DFT results

orthorhombic NaCaVO4 in Cmcm, no. 63
functional: r2SCAN
ε∞: 3.15
phonon contribution to the static permittivity: 9.73
refractive index: 1.77
n_max − n_min: 0.027
R (below Eg): 0.078
αel: 9.65 Å³ per formula unit